According to B2GP-PLYP-D3(BJ)//ωB97X-D3(BJ), the gas-phase dissociative electron attachment e⁻ + MoCl5(OMe2) → MoCl4(OMe2)⁻ + Cl (remark: not checked against measurements) has a thermochemical threshold at 0 K of -0.59 eV.
According to ωB97M-V//ωB97X-D3(BJ), the H⁻ + SiClBrI⁺ ion-pair channel of gas-phase SiHClBrI under electron impact (remark: not checked against measurements) has a thermochemical threshold at 0 K of 10.44 eV.
According to B2GP-PLYP-D3(BJ)//ωB97X-D3(BJ), the GaClI⁺ + I + 2e⁻ channel in electron ionization of gaseous GaClI2 (remark: not checked against measurements) has a thermochemical threshold at 0 K of 10.54 eV.
At the CCSD(T)//ωB97X-D3(BJ) level, the gas-phase dissociative electron attachment e⁻ + GeH2(iBu) → GeH2⁻ + iBu (remark: not checked against measurements) shows a thermochemical threshold at 0 K of 1.02 eV.
According to PBE0-D3(BJ)//ωB97X-D3(BJ), the NiO⁺ + Br + 2e⁻ channel in electron ionization of gaseous NiOBr (remark: not checked against measurements) has a thermochemical threshold at 0 K of 12.20 eV.
According to r²SCAN-D4//ωB97X-D3(BJ), the gas-phase ion-pair formation e⁻ + Ru(PhEt)(cod) → Ru(cod)⁻ + PhEt⁺ + e⁻ (PhEt: ethylbenzene, cod: 1,5-cyclooctadiene) (remark: not checked against measurements) has a thermochemical threshold at 0 K of 10.80 eV.
According to ωB97M-V//ωB97X-D3(BJ), the gas-phase dissociative ionization e⁻ + Zr(NMe2)(OH)3 → Zr(NMe2)(OH)2⁺ + OH + 2 e⁻ (remark: not checked against measurements) has a thermochemical threshold at 0 K of 11.20 eV.
At the r²SCAN-D4//ωB97X-D3(BJ) level, the gas-phase ion-pair formation e⁻ + GaCpMe → GaCp⁺ + CH3⁻ + e⁻ (remark: not checked against measurements) shows a thermochemical threshold at 0 K of 8.62 eV.
According to ωB97M-V//ωB97X-D3(BJ), the gas-phase dissociative ionization e⁻ + n-Si4H10 → SiH3SiH2SiH2SiH2⁺ (rearranged) + H + 2 e⁻ (parent molecule: tetrasilane) (remark: not checked against measurements) has a thermochemical threshold at 0 K of 10.11 eV.
At the PBE0-D3(BJ)//ωB97X-D3(BJ) level, gas-phase negative ion formation via e⁻ + C2F3Br → C2F3⁻ + Br (parent molecule: bromotrifluoroethylene) (remark: not checked against measurements) shows a thermochemical threshold at 0 K of 1.35 eV.
According to PBE0-D3(BJ)//ωB97X-D3(BJ), the gas-phase dissociative ionization e⁻ + SbH2I → SbH2⁺ + I + 2 e⁻ (remark: not checked against measurements) has a thermochemical threshold at 0 K of 10.89 eV.
According to ωB97M-V//ωB97X-D3(BJ), the gas-phase dissociative ionization e⁻ + Rh(acac)(chd) → Rh(acac) + chd⁺ + 2 e⁻ (acac: acetylacetonato, chd: 1,3-cyclohexadiene) (remark: not checked against measurements; a ground state's spin is unsure; spin-contaminated) has a thermochemical threshold at 0 K of 10.87 eV.